Relaxed structures from a DFT study of O on P's site at the P core of the 30° Shockley partial in GaP (F-43m)

They can include metastable forms and reference structures, such as a clean host or a free molecule. Learned potentials proposed many of the starting structures, and made any amorphous part.

The defect in the dipole's cell (Ga288OP287, charge -1), relaxed in r2SCAN:
576
Lattice="20.6184 -18.908 0.9328 19.5518 18.908 -0.8187 0 0 15.4207" pbc="T T T"
P 12.018 9.039 -0.343
Ga 27.668 9.93 -0.272
P 16.522 5.874 -0.175
Ga 25.458 6.714 -0.193
P 18.741 9.028 -0.152
P 25.45 9.085 -0.195
Ga 14.261 9.82 -0.221
P 14.287 12.188 -0.194
P 21.073 2.749 -0.067
Ga 16.564 3.507 -0.114
Ga 23.29 3.545 -0.091
P 23.238 5.91 -0.142
Ga 18.754 6.664 -0.142
Ga 20.97 9.818 -0.144
P 20.981 12.18 -0.107
Ga 16.53 12.969 -0.119
Ga 23.205 12.975 -0.134
P 23.256 15.332 -0.051
Ga 14.48 0.324 0.028
Ga 21.177 0.389 0.042
P 16.593 15.33 -0.033
Ga 18.836 16.131 -0.004
P 12.278 -0.495 0.085
Ga 25.824 -2.746 0.228
Ga 10.347 -5.693 0.338
P 28.169 -6.677 0.388
P 30.424 -3.45 0.39
Ga 30.408 -5.839 0.482
P 8.139 -6.599 0.578
Ga 5.924 -2.755 0.727
Ga 32.692 -2.702 0.831
P 6.009 -0.4 0.858
Ga 3.833 0.4 0.915
P 39.627 -0.409 1.081
Ga 37.43 0.395 1.131
P 32.863 -0.354 1.233
P 4.076 2.759 1.163
Ga 6.358 3.496 1.236
P 6.397 5.874 1.328
Ga 33.161 3.611 1.442
P 33.199 5.963 1.473
Ga 8.647 6.644 1.497
P 10.965 2.655 1.633
P 30.95 2.894 1.609
Ga 28.76 6.757 1.607
P 28.744 9.111 1.631
Ga 10.895 9.852 1.559
Ga 13.185 3.498 1.73
P 13.155 5.87 1.657
P 26.563 5.92 1.724
Ga 15.391 6.663 1.737
P 15.385 9.03 1.718
Ga 24.306 9.825 1.741
P 9.102 -0.644 1.791
P 17.71 2.738 1.835
P 24.406 2.754 1.839
Ga 19.936 3.525 1.846
Ga 26.614 3.553 1.776
P 19.882 5.885 1.793
Ga 22.107 6.674 1.785
P 22.085 9.033 1.778
Ga 17.62 9.816 1.772
P 17.64 12.18 1.81
P 24.303 12.18 1.779
Ga 19.872 12.971 1.83
P 28.885 -0.389 1.882
Ga 24.532 0.393 1.934
P 19.928 15.333 1.914
Ga 22.159 16.139 1.897
P 15.598 -0.404 1.996
P 22.321 -0.402 1.968
Ga 11.177 0.306 2.021
Ga 17.821 0.381 1.968
P 18.009 -16.143 2.124
Ga 20.235 -15.348 2.095
P 13.436 -3.554 2.132
P 20.225 -3.545 2.095
Ga 15.681 -2.756 2.073
Ga 22.451 -2.76 2.103
P 20.298 -12.985 2.166
Ga 15.865 -12.178 2.217
Ga 22.532 -12.202 2.179
P 15.869 -9.822 2.234
P 22.553 -9.838 2.201
Ga 24.791 -9.062 2.247
Ga 18.091 -9.043 2.196
P 18.067 -6.685 2.172
P 24.781 -6.696 2.217
Ga 13.601 -5.899 2.242
Ga 20.29 -5.903 2.163
P 26.972 -3.538 2.197
Ga 29.204 -2.709 2.24
Ga 30.936 0.634 2.241
Ga 11.392 -8.976 2.319
P 11.357 -6.583 2.308
Ga 27.016 -5.901 2.288
P 29.283 -9.876 2.392
P 31.534 -6.672 2.445
Ga 6.969 -5.947 2.542
Ga 33.786 -5.913 2.656
P 6.887 -3.607 2.675
P 33.838 -3.549 2.741
Ga 36.104 -2.779 2.835
Ga 8.938 -2.592 2.841
Ga 7.227 0.338 2.795
P 2.759 -0.402 2.86
Ga 0.553 0.398 2.92
P 36.329 -0.419 3.039
Ga 34.139 0.363 3.131
P 7.489 2.688 3.183
P 34.246 2.756 3.324
Ga 32.086 6.761 3.402
Ga 9.767 3.424 3.482
Ga 29.884 3.709 3.545
P 9.773 5.821 3.462
P 29.855 6.036 3.535
P 12.015 9.035 3.513
Ga 12.009 6.65 3.559
Ga 14.257 9.822 3.634
Ga 27.629 9.838 3.587
P 14.344 2.732 3.699
P 27.726 2.766 3.695
Ga 16.577 3.522 3.745
P 16.525 5.883 3.681
P 23.227 5.891 3.71
Ga 18.758 6.668 3.714
Ga 25.444 6.686 3.659
P 18.74 9.029 3.702
P 25.415 9.043 3.66
Ga 20.969 9.817 3.711
P 14.279 12.192 3.663
P 20.978 12.178 3.748
Ga 16.523 12.97 3.74
Ga 23.202 12.969 3.729
Ga 27.8 0.379 3.824
P 21.068 2.741 3.781
Ga 23.283 3.531 3.76
P 16.578 15.332 3.832
P 23.204 15.33 3.83
P 18.983 -0.403 3.888
P 25.605 -0.403 3.899
Ga 14.47 0.38 3.925
Ga 21.194 0.383 3.879
Ga 18.82 16.132 3.856
P 21.337 -16.141 4.016
Ga 23.582 -15.351 4.026
P 16.848 -3.545 4.002
Ga 19.075 -2.76 3.995
P 12.243 -0.414 4.032
Ga 16.903 -15.349 4.066
P 16.963 -12.984 4.128
P 23.646 -12.987 4.108
Ga 19.187 -12.198 4.099
P 19.202 -9.835 4.119
Ga 21.431 -9.052 4.123
P 14.731 -6.689 4.146
P 21.413 -6.691 4.099
Ga 16.945 -5.9 4.092
Ga 23.645 -5.913 4.128
P 23.586 -3.552 4.052
Ga 12.433 -2.754 4.12
Ga 25.815 -2.755 4.089
Ga 25.894 -12.217 4.173
P 12.525 -9.79 4.221
P 25.92 -9.845 4.189
Ga 14.753 -9.042 4.165
P 28.173 -6.673 4.242
P 30.439 -3.446 4.24
Ga 28.164 -9.055 4.292
Ga 10.258 -5.926 4.314
Ga 30.413 -5.837 4.334
P 10.248 -3.561 4.44
P 8.058 -6.721 4.451
Ga 5.855 -2.776 4.646
Ga 32.729 -2.733 4.674
P 6.106 -0.418 4.744
Ga 31.002 0.631 4.722
Ga 3.893 0.4 4.798
P 39.587 -0.406 4.94
Ga 37.383 0.397 5.006
P 4.078 2.763 5.021
P 33.049 -0.409 5.077
Ga 6.345 3.522 5.091
P 6.393 5.891 5.179
Ga 33.18 3.62 5.266
P 33.201 5.971 5.309
P 30.984 2.878 5.423
Ga 8.646 6.651 5.351
Ga 10.895 9.855 5.414
P 10.936 2.661 5.508
P 13.148 5.866 5.518
Ga 28.752 6.741 5.493
P 28.743 9.083 5.5
Ga 13.186 3.494 5.595
Ga 26.603 3.546 5.612
P 19.885 5.887 5.647
P 26.553 5.908 5.581
Ga 15.389 6.661 5.593
Ga 22.108 6.67 5.639
P 15.382 9.028 5.572
P 22.078 9.028 5.635
Ga 17.619 9.813 5.627
Ga 24.298 9.809 5.602
P 24.286 12.163 5.644
P 29.06 -0.338 5.728
P 17.728 2.745 5.687
P 24.396 2.747 5.694
Ga 19.949 3.528 5.701
P 17.638 12.175 5.663
Ga 19.869 12.967 5.687
P 15.681 -0.409 5.816
P 22.298 -0.408 5.83
Ga 17.878 0.389 5.803
Ga 24.5 0.387 5.811
P 19.907 15.328 5.775
Ga 22.126 16.14 5.776
P 20.214 -3.546 5.938
Ga 15.778 -2.766 5.95
P 17.997 -16.141 5.982
Ga 20.226 -15.346 5.952
P 20.294 -12.983 6.021
Ga 22.528 -12.197 6.034
Ga 18.089 -9.043 6.046
P 18.065 -6.685 6.022
Ga 20.288 -5.904 6.015
P 13.578 -3.573 6.013
P 26.992 -3.52 6.048
Ga 22.441 -2.765 5.953
Ga 11.165 0.346 6.032
Ga 15.868 -12.178 6.066
P 15.868 -9.824 6.083
P 22.553 -9.833 6.056
Ga 24.793 -9.055 6.104
P 24.787 -6.688 6.072
Ga 13.622 -5.927 6.082
Ga 27.025 -5.889 6.141
Ga 29.231 -2.677 6.087
P 29.282 -9.872 6.247
Ga 11.423 -9.083 6.185
P 11.417 -6.742 6.178
P 31.531 -6.669 6.301
Ga 6.947 -5.968 6.407
Ga 33.782 -5.91 6.52
P 6.937 -3.626 6.518
Ga 9.144 -2.891 6.461
P 33.826 -3.545 6.619
Ga 36.089 -2.765 6.703
P 2.735 -0.4 6.696
Ga 0.541 0.404 6.752
Ga 7.065 0.395 6.762
P 36.258 -0.398 6.927
Ga 34.05 0.429 7.047
P 7.457 2.728 7.045
P 9.152 -0.599 7.106
P 34.227 2.797 7.188
P 9.766 5.838 7.321
Ga 32.093 6.712 7.267
Ga 9.758 3.449 7.359
Ga 29.888 3.593 7.383
P 29.872 5.95 7.386
Ga 12.009 6.658 7.418
P 12.016 9.04 7.368
Ga 27.623 9.833 7.443
P 27.704 2.774 7.543
P 16.534 5.894 7.535
Ga 25.44 6.675 7.518
P 25.413 9.032 7.518
Ga 14.26 9.82 7.49
P 14.285 12.188 7.517
Ga 27.872 0.42 7.62
P 14.375 2.736 7.55
P 21.073 2.742 7.64
Ga 16.597 3.535 7.596
Ga 23.287 3.531 7.618
P 23.224 5.89 7.568
Ga 18.765 6.674 7.569
P 18.741 9.033 7.559
Ga 20.968 9.817 7.568
P 20.971 12.176 7.608
Ga 16.527 12.969 7.594
Ga 23.193 12.965 7.588
P 25.658 -0.394 7.728
Ga 14.627 0.389 7.745
Ga 21.19 0.384 7.746
P 16.587 15.33 7.683
P 23.214 15.322 7.677
Ga 18.828 16.132 7.723
P 12.472 -0.45 7.828
P 18.985 -0.402 7.755
P 21.333 -16.138 7.869
Ga 16.899 -15.343 7.927
Ga 23.576 -15.345 7.886
P 16.899 -3.552 7.882
P 23.587 -3.546 7.903
Ga 19.109 -2.76 7.863
Ga 25.82 -2.749 7.935
P 16.958 -12.979 7.985
P 23.643 -12.983 7.962
Ga 19.183 -12.194 7.955
Ga 25.892 -12.219 8.034
P 19.2 -9.832 7.973
P 25.918 -9.846 8.046
Ga 14.756 -9.058 8.023
Ga 21.43 -9.049 7.978
P 14.739 -6.704 8.002
P 21.415 -6.687 7.952
Ga 16.953 -5.908 7.952
Ga 23.647 -5.908 7.982
Ga 12.497 -2.814 7.96
P 12.54 -9.849 8.1
Ga 28.161 -9.055 8.148
P 28.168 -6.673 8.098
Ga 10.32 -6.063 8.146
P 30.424 -3.448 8.1
Ga 30.408 -5.837 8.192
P 10.358 -3.754 8.211
P 8.074 -6.736 8.299
Ga 5.868 -2.781 8.47
Ga 32.693 -2.699 8.541
P 5.911 -0.412 8.619
Ga 3.758 0.417 8.677
P 39.609 -0.407 8.785
Ga 37.416 0.398 8.836
P 32.864 -0.35 8.942
P 4.057 2.769 8.885
Ga 6.337 3.52 8.971
P 6.388 5.89 9.046
Ga 33.16 3.609 9.155
P 33.197 5.96 9.19
Ga 8.642 6.654 9.216
P 10.991 2.686 9.339
P 30.948 2.893 9.322
Ga 28.757 6.729 9.322
P 28.747 9.071 9.344
Ga 10.894 9.855 9.271
P 9.223 -0.613 9.388
Ga 13.216 3.521 9.442
P 13.165 5.887 9.368
P 26.558 5.902 9.437
Ga 15.401 6.675 9.449
P 15.388 9.039 9.43
P 17.732 2.747 9.545
Ga 26.611 3.54 9.489
P 19.889 5.891 9.503
Ga 22.111 6.675 9.497
P 22.084 9.034 9.49
Ga 17.624 9.821 9.486
Ga 24.305 9.82 9.455
P 17.639 12.183 9.523
P 24.306 12.175 9.492
Ga 19.871 12.972 9.547
P 28.883 -0.389 9.594
Ga 24.531 0.387 9.647
P 24.403 2.747 9.551
Ga 19.951 3.533 9.557
P 19.931 15.331 9.639
Ga 22.166 16.134 9.643
P 15.696 -0.407 9.7
P 22.32 -0.404 9.682
Ga 11.326 0.357 9.699
Ga 17.888 0.392 9.678
P 18.001 -16.14 9.835
Ga 20.227 -15.343 9.809
P 20.231 -3.545 9.808
Ga 15.8 -2.765 9.81
Ga 22.454 -2.762 9.815
P 20.293 -12.981 9.876
Ga 15.864 -12.184 9.929
Ga 22.527 -12.198 9.892
P 15.87 -9.829 9.945
P 22.549 -9.835 9.912
Ga 18.091 -9.046 9.906
P 18.072 -6.688 9.882
P 24.778 -6.694 9.929
Ga 13.633 -5.937 9.938
Ga 20.294 -5.903 9.873
P 13.61 -3.583 9.877
P 26.968 -3.537 9.907
Ga 29.2 -2.709 9.95
Ga 24.788 -9.06 9.962
Ga 27.014 -5.901 9.999
Ga 30.935 0.633 9.955
P 29.28 -9.87 10.104
Ga 11.434 -9.111 10.056
P 11.441 -6.782 10.052
Ga 9.216 -2.896 10.083
P 31.532 -6.669 10.155
Ga 6.971 -5.946 10.249
P 6.993 -3.599 10.336
Ga 33.784 -5.912 10.367
P 33.834 -3.548 10.452
Ga 7.22 0.342 10.473
Ga 36.099 -2.777 10.55
P 2.686 -0.406 10.586
Ga 0.503 0.403 10.635
P 36.326 -0.417 10.75
Ga 34.136 0.365 10.844
P 7.511 2.686 10.881
P 34.242 2.757 11.04
Ga 32.094 6.738 11.142
Ga 9.791 3.433 11.203
P 9.777 5.828 11.169
P 12.017 9.04 11.224
Ga 29.883 3.706 11.263
P 29.856 6.031 11.256
Ga 12.014 6.658 11.272
Ga 14.259 9.825 11.346
Ga 27.634 9.844 11.288
P 14.367 2.738 11.404
P 27.724 2.763 11.411
P 16.536 5.893 11.391
P 23.23 5.893 11.423
Ga 18.766 6.676 11.425
Ga 25.446 6.687 11.37
P 18.749 9.037 11.414
P 25.421 9.043 11.37
Ga 20.978 9.826 11.423
P 14.279 12.195 11.375
Ga 23.217 12.985 11.436
Ga 27.798 0.378 11.539
P 21.072 2.745 11.497
Ga 16.592 3.532 11.452
Ga 23.286 3.533 11.473
P 20.991 12.187 11.46
Ga 16.522 12.971 11.453
P 16.577 15.332 11.545
P 23.31 15.342 11.536
P 18.995 -0.401 11.62
P 25.602 -0.403 11.614
Ga 14.542 0.382 11.591
Ga 21.203 0.386 11.601
Ga 18.819 16.131 11.573
P 21.326 -16.138 11.73
Ga 19.109 -2.758 11.728
P 12.359 -0.432 11.667
Ga 16.899 -15.347 11.781
Ga 23.572 -15.345 11.752
P 16.96 -12.982 11.843
P 23.641 -12.982 11.822
Ga 19.184 -12.196 11.813
P 19.2 -9.833 11.834
Ga 21.429 -9.05 11.837
P 21.411 -6.689 11.813
Ga 16.961 -5.905 11.81
Ga 23.644 -5.911 11.842
P 23.584 -3.551 11.768
P 16.897 -3.549 11.753
Ga 12.477 -2.793 11.778
Ga 25.814 -2.755 11.802
Ga 25.892 -12.22 11.9
P 25.919 -9.846 11.904
Ga 14.762 -9.053 11.884
P 14.752 -6.703 11.859
P 12.542 -9.825 11.986
Ga 28.162 -9.054 12.007
P 28.171 -6.672 11.953
Ga 10.317 -5.975 11.956
Ga 30.412 -5.836 12.046
P 10.317 -3.648 11.993
P 30.436 -3.446 11.951
P 8.086 -6.72 12.147
Ga 6.006 -2.75 12.335
Ga 32.726 -2.733 12.385
P 6.063 -0.392 12.419
Ga 31.002 0.629 12.437
Ga 3.868 0.391 12.482
P 39.568 -0.407 12.662
Ga 37.372 0.397 12.724
P 4.083 2.754 12.729
P 33.05 -0.411 12.79
Ga 6.368 3.479 12.815
P 6.401 5.864 12.893
Ga 33.181 3.616 12.99
P 33.206 5.966 13.046
P 30.984 2.877 13.139
Ga 8.648 6.643 13.064
Ga 10.894 9.854 13.125
P 10.97 2.671 13.197
P 13.159 5.874 13.224
Ga 28.754 6.76 13.208
P 28.746 9.109 13.213
Ga 13.192 3.501 13.297
Ga 26.605 3.555 13.326
P 26.558 5.92 13.294
Ga 15.394 6.667 13.303
P 15.387 9.033 13.283
P 22.089 9.035 13.346
Ga 17.624 9.817 13.338
Ga 24.311 9.825 13.309
P 24.308 12.177 13.346
P 9.119 -0.704 13.369
P 29.06 -0.339 13.44
P 17.723 2.744 13.401
P 24.399 2.753 13.407
Ga 19.945 3.53 13.414
P 19.888 5.89 13.359
Ga 22.112 6.677 13.351
P 17.644 12.179 13.373
Ga 19.876 12.971 13.394
P 15.653 -0.406 13.542
Ga 17.858 0.388 13.527
Ga 24.501 0.392 13.528
P 19.936 15.331 13.475
Ga 22.169 16.136 13.461
P 22.299 -0.404 13.552
Ga 11.151 0.32 13.561
P 17.993 -16.141 13.695
Ga 20.222 -15.345 13.667
P 20.292 -12.982 13.734
Ga 22.527 -12.196 13.749
P 18.067 -6.684 13.747
Ga 20.289 -5.903 13.735
P 13.564 -3.571 13.718
P 20.223 -3.544 13.673
Ga 15.765 -2.758 13.669
Ga 22.447 -2.762 13.676
Ga 15.869 -12.176 13.786
P 15.87 -9.821 13.808
P 22.552 -9.832 13.768
Ga 24.793 -9.055 13.818
Ga 18.091 -9.042 13.766
P 24.787 -6.688 13.785
Ga 13.635 -5.917 13.776
P 26.992 -3.52 13.761
Ga 29.23 -2.677 13.799
Ga 11.416 -9.039 13.922
P 11.419 -6.683 13.894
Ga 27.025 -5.889 13.854
P 29.282 -9.877 13.957
P 31.53 -6.67 14.012
Ga 6.965 -5.936 14.096
Ga 9.354 -2.902 14.058
Ga 33.78 -5.911 14.232
P 7.091 -3.609 14.246
P 33.824 -3.546 14.33
Ga 36.086 -2.766 14.414
P 2.736 -0.403 14.395
Ga 7.301 0.303 14.41
Ga 0.546 0.401 14.463
P 36.26 -0.402 14.647
Ga 34.052 0.423 14.764
P 7.509 2.676 14.755
P 34.232 2.79 14.905
P 9.778 5.828 15.026
Ga 32.086 6.743 14.99
Ga 9.776 3.433 15.054
Ga 29.89 3.603 15.095
P 29.872 5.964 15.098
Ga 12.012 6.656 15.124
Ga 27.875 0.425 15.331
P 14.334 2.696 15.259
P 27.707 2.781 15.254
O 10.516 -3.752 15.438
P 25.663 -0.391 15.44
P 18.963 -0.398 15.478
P 21.339 -16.14 15.577
Ga 23.586 -15.351 15.59
Ga 16.901 -15.344 15.641
P 16.867 -3.542 15.608
P 23.594 -3.545 15.619
Ga 12.27 -2.882 15.574
Ga 19.087 -2.755 15.585
P 16.962 -12.98 15.7
P 23.647 -12.988 15.671
Ga 19.186 -12.195 15.669
Ga 25.9 -12.23 15.741
P 19.204 -9.833 15.689
Ga 14.752 -9.035 15.741
Ga 21.433 -9.05 15.692
P 14.72 -6.68 15.725
P 21.417 -6.688 15.667
Ga 16.939 -5.9 15.67
Ga 23.649 -5.907 15.695
P 25.922 -9.853 15.755
P 12.528 -9.804 15.831
Ga 28.163 -9.059 15.858
